We ran HISS on PNO in P3_2 and found that its calculated maximum gap around the Fermi energy is 8.055 eV and its calculated energy of the lowest unoccupied state relative to the highest occupied state is 8.055 eV.